Calculated properties

Within r2SCAN shifted to the HSE06 gap, HgCsF4 in C2/c is found to have a refractive index at 589 nm nearly normal to the ab plane of 1.51, an index of refraction at 4° to the a-axis for a wavelength of 589 nm of 2.02 and a RI at 589 nm (along b) of 2.10.
GaInZnSe3S in P1 was studied in r2SCAN+rVV10 shifted to the HSE06 gap, where its index of refraction at 58° to the a-axis for a wavelength of 589 nm equals 2.70, its index of refraction at 47° to the a-axis for a wavelength of 589 nm equals 2.72 and its index of refraction at 589 nm for light polarized 23° from the c-axis equals 2.74.
ZnSe3O9 in Cc was studied in r2SCAN shifted to the HSE06 gap, where its n (λ = 589 nm, E nearly ⊥ bc) equals 1.76, its RI at 589 nm (along b) equals 1.87 and its index of refraction at 589 nm for light polarized 6° from the c-axis equals 1.88.
Within r2SCAN+rVV10 shifted to the HSE06 gap, Bi2KCs5 in P-6m2 is found to have a n(E ⊥ c) at 589 nm of 1.95 and a nc(589 nm) of 2.75.